tetragonal Zr<sub>2</sub>Si(101) on a cubic La(111) substrate | r2SCAN+rVV10 | W<sub>sep</sub>: 2.56 J/m^2 | shortest distance across the interface: 3.01 Å | Φ(Zr<sub>2</sub>Si) − Φ(La): -0.0534 eV
tetragonal ordered MgTe<sub>0.75</sub>Se<sub>0.25</sub> (space group P-4m2, no. 115) | r2SCAN+rVV10 | shear modulus G: 14 GPa | Young's modulus E: 37 GPa
cubic VN(100) on an anti-K2NiF4-type Ca<sub>4</sub>Bi<sub>2</sub>O(001) substrate | r2SCAN+rVV10 with HSE06 band edges (remark: this method failed a lab check: a barrier's change between two metals on one substrate) | Schottky barrier to the conduction band: 0.849 eV | Schottky barrier to the valence band: 0.0744 eV
GaN covered by a-Ti<sub>0.8</sub>Ga<sub>0.2</sub>O<sub>1.9</sub> | DFT (r2SCAN) (remark: a learned potential made the glass) | insulator density: 3.48 g/cm^3 | high-frequency dielectric constant of the insulator: 4.27
trigonal SnSe<sub>2</sub>(0001) on a hexagonal perovskite Ba<sub>5</sub>Ta<sub>4</sub>O<sub>15</sub>(0001) substrate | r2SCAN+rVV10 | W<sub>sep</sub>: 0.297 J/m^2 | shortest distance across the interface: 3.35 Å | dipole potential step across the interface: 0.407 eV
orthorhombic In<sub>2</sub>AlN<sub>3</sub> (space group Cmc2<sub>1</sub>, no. 36) | r2SCAN+rVV10 | V/N: 13.6 Å³/atom
sulvanite-type Cu<sub>3</sub>TaTe<sub>4</sub>(100)/cubic Ge(110) interface | r2SCAN+rVV10 with HSE06 band edges | VBO (Cu<sub>3</sub>TaTe<sub>4</sub> relative to Ge): -0.710 eV | CBO (Cu<sub>3</sub>TaTe<sub>4</sub> relative to Ge): 0.251 eV
Fm-3m NbC(100) on I4/mmm Y2BiO2(101), fit 3 | r2SCAN+rVV10 | W<sub>sep</sub>: 0.925 J/m^2 | shortest distance across the interface: 2.15 Å | Φ(NbC) − Φ(Y<sub>2</sub>BiO<sub>2</sub>): 1.52 eV